DFT results

## monoclinic HfO₂(1̄11) bearing 2.3 terminal and 2.3 bridging OH groups per nm², after uptake of 4.6 HF per nm², surface area of 1.31 nm² per cell
r2SCAN+rVV10 results
remark: a rebuilt layer, which a real surface needn't reach
q_Hf from Bader analysis before modification, averaged over surface Hf that will bond to 1 added F: 2.72 e
⟨q_Bader⟩ after modification, surface Hf coordinated by 1 added F: 2.74 e
avg. Hf-O back bond length, surface before modification, intact bonds, surface Hf with 1 added F: 2.147 Å
final mean length of surviving Hf–O back bonds at surface Hf coordinated by 1 added F: 2.138 Å

## Te1 Zn1 (space group F4̄3m), 1/2[110](001) slip, cut between adjacent atomic planes with a spacing of 1.53 Å
HSE06 on r2SCAN geometries results
remark: not checked against measurements
unstable stacking energy, atoms relaxed laterally as well as along the fault normal: 1358 mJ/m²

## the reaction Mo((CH3)3CN)2(N(CH3)2)(NH)* → Mo((CH3)3CN)2(N(CH3)2)* + NH* on Mo/N-terminated β-Mo2N(001)
harmonic transition-state theory on r2SCAN+rVV10//rev-vdW-DF2 results
remark: the same calculation in rev-vdW-DF2 missed its lab check on barriers; the program warned about an electronic state
decadic logarithm of the forward rate coefficient in s⁻¹ at 200 °C: 0.4
decadic logarithm of the forward rate coefficient in s⁻¹ at 300 °C: 2.6
decadic logarithm of the forward rate coefficient in s⁻¹ at 400 °C: 4.1
log₁₀(k_−1/s⁻¹), reverse step, per site with θ = 1 for each reacting adsorbate, T = 300 °C: 4.0

## CN* on Ru(101̄1), in-plane cell area 0.93 nm²
rev-vdW-DF2 results
remark: a forced packing, past saturation
average formation energy per adsorbate at a coverage of 11.9 nm⁻², relative to gas-phase CH₄, NH₃ and H₂: 2.52 eV
average formation energy per adsorbate at a coverage of 15.1 nm⁻², relative to gas-phase CH₄, NH₃ and H₂: 3.13 eV

## isolated slab with 6 metal-atom layers built from bulk P21/c HfO₂ in the (1̄11) orientation, bare, doped with 1 La for Hf and 1 F for O per 44 Å² cell, dopants in the middle layers
r2SCAN on r2SCAN+rVV10 geometries results
remark: not checked against measurements
solution energy (taking up hexagonal La2O3 and HF and giving off monoclinic HfO2 and H2O): 0.341 eV per La
abs. change in face-to-face E_vac offset (doped vs. undoped): 0.43 eV

## Cr single atom on suspended monolayer h-BN with a single V_N defect
r2SCAN+rVV10 results
remark: not checked against measurements
penetration barrier from above, relative to the landing site: 2.58 eV
Eb(bottom→top) through the sheet, referenced to the landing site: 2.58 eV

## a-InGaZnO (In:Ga:Zn = 2:1:2), O atom (bonded to 2 Ga and 1 Zn at 1.88 to 1.99 Å), defect-free, melt-quenched sample 1
r2SCAN meta-GGA results
remark: such values missed their lab check; a learned potential made the glass
¹⁷O quadrupolar coupling constant C_Q: 4.53 MHz
EFG asymmetry parameter η: 0.19

## otherwise H-covered Si(001)-2×1, band of the wag of BH2 bonded to Ge and Si (mixed with the Ge-B stretch of BH2 bonded to Ge and Si; bend of SiH bonded to B and two Si; the lower in wavenumber of 2 such; one mode per cell) at the reacting site after the step BH3(g) → BH2* + H* (at the two atoms of one dimer (bare Si and bare Ge)), 2.4 nm² cell
DFT (PBEsol) results
remark: the product may have lower forms
harmonic vibrational frequency: 584 cm^-1

## self-trapped holes (a peroxide at charge +2) in amorphous InGaZnO4 (cooled at 3 K/ps), on atoms within a few Å of an O site at the top of the valence band, originally bonded to Ga at 1.86 Å, Zn at 2.01 Å, Ga at 2.08 Å, Zn at 2.16 Å
DD-PBE0 results
remark: a learned potential made the glass; not checked against measurements, and a related check on crystals missed; one site in one model; includes a lasting rearrangement of the glass
(+2/0) defect level below the bottom of the conduction band: 2.17 eV
(+2/0) defect level above the top of the valence band: 1.33 eV

## anatase TiO₂ co-doped with 1 Pb and 2 Ta on Ti sites per 8 formula units, relaxed to zero stress, lowest-energy configuration sampled, SG P2, axes as in ideal anatase, a ≤ b
r2SCAN+rVV10 results
remark: not checked against measurements
lattice parameter a: 3.803 Å
b: 3.803 Å
cell length c: 10.823 Å
V/f.u.: 39.12 Å³
maximum deviation from 90° of the angles between lattice vectors: 1.3 °

## AlI₂ on the (111) surface of copper
rev-vdW-DF2 results
sum of net atomic Bader charges over the adsorbate: 0.45 e
work-function difference between the surface with and without the adsorbate, one adsorbate per 0.9 nm²: 0.00 eV
maximum harmonic vibrational wavenumber of the adsorbate: 401 cm^-1

## reaction MoF6(g) + B2H6(g) → Mo(s) + 2 BF3(g) + 3 H2(g)
r2SCAN+rVV10//rev-vdW-DF2 results
remark: this method missed its lab check, putting depositions too far uphill
E_elec(products) − E_elec(reactants): -4.89 eV
free energy change of the reaction at 200 °C, 1 bar of each gas: -6.96 eV
free energy change of the reaction at 300 °C, 1 bar of each gas: -7.33 eV
free energy change of the reaction at 400 °C, 1 bar of each gas: -7.70 eV

## aqueous half-reaction [Ce(C3H3O4)(OH)(H2O)6]²⁺ + H2O + e⁻ ⇌ [Ce(C3H2O4)(H2O)8]⁺, ligand, in any protonation state: malonate
LC-ωPBE-D3(BJ)/SMD//B3LYP-D4 with no outer waters and a literature proton hydration energy results
remark: the same calculation in ωB97M-V/SMD missed its lab check; the method's mean absolute error on like measurements is 0.44 V
standard electrode potential vs SHE: 2.10 V

## α-cristobalite SiO₂(101) slab bearing 4.9 single silanols (≡Si-OH) per square nanometer of surface, band of the Hf-N stretch of N bonded to two C and Hf (mixed with the rock of CH3 bonded to N; one mode per cell) at the reacting site after the step O-Hf(C5H5)(NMe2)2* → O-HfH(C5H5)(NMe2)* + MeN=CH2 (earlier: HfCp(NMe2)3 binds at O-H and loses NMe2 as HNMe2), in-plane cell area of 1.6 nm²
r2SCAN+rVV10 results
remark: such values missed their lab check in r2SCAN+rVV10; the product may have lower forms
harmonic vibrational frequency: 541 cm^-1
harmonic frequency with H replaced by D: 480 cm^-1

## decomposition of chemisorbed or physisorbed AlH₂Cl to surface-bound AlHCl and H on Al/Ir-terminated IrAl(110)
harmonic transition-state theory on optB88-vdW//rev-vdW-DF2 results
remark: the same calculation in rev-vdW-DF2 missed its lab check on barriers; a bond is so stretched that an adsorbate may be little more than its pieces
decadic logarithm of the forward rate coefficient in s⁻¹ at 200 °C: 13.0
decadic logarithm of the forward rate coefficient in s⁻¹ at 300 °C: 13.1
decadic logarithm of the forward rate coefficient in s⁻¹ at 400 °C: 13.1
log₁₀(k_−1/s⁻¹), reverse step, per site with θ = 1 for each reacting adsorbate, T = 300 °C: 10.1

## one Fe atom on free-standing graphene with a single C vacancy whose 3 rim atoms are replaced by N, where it lands
r2SCAN+rVV10 results
remark: this method missed its lab check
distance from the sheet's mid-plane: 1.18 Å

## SiO2 on Si0.75Ge0.25(001) strained to Si, Si atom (bonded to 3 O at 1.63 to 1.65 Å and 1 Si at 2.41 Å; 1.5 Å from the defect's centre; 1.3 Å into the amorphous SiO2 from the interface) at an O vacancy (charge 0; 2.7 Å into the amorphous SiO2 from the interface) in a stack
r2SCAN ΔSCF on HSE06 geometries results
remark: atoms' shifts narrowly missed their lab check; one small model of the interface; the alloy is an ordered stand-in; the frozen core made Si's shifts 12% too large in test molecules
Si 2p binding energy shift with respect to the same atom without the defect: -0.68 eV

## amorphous Ga-Zn oxide (Ga:Zn = 1:5), Zn atom (bonded to 3 O; to 4 O without the defect; 2.80 Å from the defect) at an O vacancy (charge +2; the missing O was bonded to 4 Zn; nearest metals Zn at 2.3 Å, Zn at 2.7 Å, Zn at 2.8 Å, Zn at 3.4 Å and Zn at 3.7 Å)
HSE06 on r2SCAN geometries results
remark: such values missed their lab check; a learned potential made the glass
nuclear quadrupole coupling constant C_Q of ⁶⁷Zn: 44.0 MHz

## gas-phase reaction W(OMe)6 → WH(OMe)5 + HCHO
transition-state theory on ωB97M-V//PBE0-D3(BJ) results
remark: not checked against measurements
log10 of the first-order rate coefficient at the high-pressure limit, in s⁻¹, at 200 °C: -13.0
log10 of the first-order rate coefficient at the high-pressure limit, in s⁻¹, at 300 °C: -8.4
log10 of the first-order rate coefficient at the high-pressure limit, in s⁻¹, at 400 °C: -5.1

## the aqueous cleavage of the Sn-O bond of Sn(OH)3-OZn(OH)(H2O)2 (a cluster model of an oxide of In, Ga, Zn or Sn, such as IGZO or ITO) by HF, 3 further explicit waters, etchant at 1 mol/L, a path on which the metal first binds the new group
r2SCAN-D4/SMD//B3LYP-D4 results
remark: this method missed its lab check; includes the metal's uptake of water; the metal may hold too few waters; forms with a further bridge, which can be much lower, were left out
Gibbs free energy of the reactant complex relative to the separated reactants at 25 °C: -119.6 kJ mol⁻¹
Gibbs free energy of the first transition state (Sn-F bond formation) relative to the separated reactants at 25 °C: -74.6 kJ mol⁻¹
G(first intermediate) − G(separated reactants) at 25 °C (intermediate with the bond intact and a new non-water group on the metal): -142.0 kJ mol⁻¹
Gibbs free energy of TS2 (2 H transfers) relative to the separated reactants at 25 °C: -89.6 kJ mol⁻¹
ΔG(separated reactants → Int2) at 25 °C, with the bond still intact and a new ligand other than water on the metal: -89.5 kJ mol⁻¹
free energy of the third transition state (Sn-O bond breaking) with respect to the isolated reactants at 25 °C: -79.2 kJ mol⁻¹

## amorphous In-Ga-Zn oxide (In:Ga:Zn = 3:1:2), In atom (bonded to 6 O; 3.26 Å from the defect) at interstitial H (charge -1; as H on metal; nearest metals Ga at 1.8 Å, In at 1.8 Å, Zn at 2.9 Å, In at 3.0 Å and In at 3.3 Å)
LAK on r2SCAN geometries results
remark: such values missed their lab check, which had only other elements; a learned potential made the glass; usually not the lowest form at this charge; the sign means little, as η is near 1
nuclear quadrupole interaction constant C_Q(¹¹⁵In): 333 MHz

## interstitial oxygen in amorphous indium gallium oxide (In:Ga = 1:2), site that forms a peroxide in charge state 0, with O–Ga bond lengths of 1.90 and 2.05 Å for one O and 1.97 and 2.01 Å for the other, EF at the CBM, referenced to ½O₂
r2SCAN meta-GGA results
remark: a learned potential made the glass; not checked against measurements, and a related check on crystals missed; one site in one model
E_f (q = -2): -1.16 eV

## gaseous Ga(allyl)2⁻, anion of: bis(allyl)gallium
ωB97M-V//ωB97X-D3(BJ) results
GS spin multiplicity: 1

## substitutional Cl on Ni sites at the (110) twin boundary of MnP-type NiSi, solute coverage of one atom per 0.68 nm²
RPBE results
remark: not checked against measurements; the fracture surfaces are metastable
Δ(2γ_int) per solute atom in the Rice-Wang model, solute at its most stable site on either fracture surface (negative = embrittling): -5.13 eV

## AlN(101̄0) (clean surface), F atom (bonded to W, and to Al of the surface; one of 3 alike) of intact adsorbed WF6, adsorption density 1.08 nm⁻²
PBEsol ΔSCF on r2SCAN+rVV10 geometries results
remark: not checked against measurements; partly dissociated, with a bond stretched by over 18%; at best metastable, as a reacted form is lower; less sure, as electrons probably drifted into a level that the hole pulls down
F 1s binding energy shift relative to F bonded to W in gas-phase WF₆: -2.33 eV

## Co(PF₃)₃ on the Co/Si-terminated (110) surface of CoSi₂
rev-vdW-DF2 results
sum of net atomic Bader charges over the adsorbate: -0.31 e
work-function difference between the surface with and without the adsorbate, one adsorbate per 1.62 nm²: 0.19 eV
maximum harmonic vibrational wavenumber of the adsorbate: 855 cm^-1

## the reaction SiH* → H* + Si* on Co/Si-terminated CoSi(100)
optB88-vdW//rev-vdW-DF2 results
remark: the same calculation in rev-vdW-DF2 missed its lab check
activation energy from the adsorbed reactant: 0.03 eV

## Hf₀.₅Zr₀.₅O₂ in the polar orthorhombic Pca2_1 structure with W replacing 12.5% of the cations and 6.25% of the cation sites left empty for charge compensation, σ = 0, one Zr₁₄Hf₁₂W₄O₆₄ SQS supercell, coherent polarization reversal with polar/spacer layer exchange
DFT-LDA results
remark: the same calculation in r2SCAN+rVV10 missed its lab check; the polar phase is strongly distorted; real films switch at far lower fields
Ec (intrinsic, max. path slope, forward): 9.4 MV/cm
backward intrinsic coercive field (maximum-slope estimate from the switching path): 7.2 MV/cm

## β-phase Si₃N₄(0001) with surface group densities of 6.0 nm⁻² (NH₂) and 6.0 nm⁻² (NH), reaction N-SiH(NMe2)2* + NH3 → N-SiH(NH2)(NMe2)* + HNMe2 (co-reactant's ligand exchange; following N-H* + SiH(NMe2)3 → N-SiH(NMe2)2* + HNMe2; the grafted Si is bonded to one NH of the surface), A = 1.50 nm² per surface cell
transition-state theory on RPBE//r2SCAN+rVV10 results
remark: r2SCAN+rVV10 missed its lab check on barriers
lg(r/s⁻¹) per free surface site, gas → TS, 1 Torr, 100 °C: -22.7
lg(r/s⁻¹) per free surface site, gas → TS, 1 Torr, 200 °C: -17.7
lg(r/s⁻¹) per free surface site, gas → TS, 1 Torr, 300 °C: -14.3
lg(r/s⁻¹) per free surface site, gas → TS, 1 Torr, 400 °C: -12.0

## splitting of a free BCl₂Br molecule into neutral BClBr and Cl fragments
PBE0-D3(BJ)//ωB97X-D3(BJ) results
remark: not checked against measurements
bond cleavage energy at 0 K: 4.99 eV

## a-In-Ga-O (cation ratio In:Ga = 1:1), In atom (bonded to 6 O at 2.07 to 2.51 Å), defect-free, melt-quenched sample 2
LAK on r2SCAN geometries results
remark: such values missed their lab check, which had only other elements; a learned potential made the glass
nuclear quadrupole interaction constant C_Q(¹¹⁵In): 261 MHz

## a-InGaZnO (In:Ga:Zn = 5:1:6), O atom (neighbours Zn at 1.96 Å (which has 4 O), In at 2.02 Å (4 O), In at 2.12 Å (5 O)), defect-free, melt-quenched sample 3, broadened by 1 eV, energy scale aligned to the experimental peak of ZnO
r2SCAN with a full core hole results
remark: not checked against measurements; a learned potential made the glass
σ_peak (O K-edge absorption, 1st of 4 peaks): 1.02 Mb
cross section at the 2nd of 4 maxima in the O K-edge NEXAFS: 0.55 Mb
maximum cross-section of the 3rd of 4 peaks in the O K-edge absorption spectrum: 0.64 Mb
O K-edge XAS intensity at the top of peak 4 of 4 (as a cross section): 0.64 Mb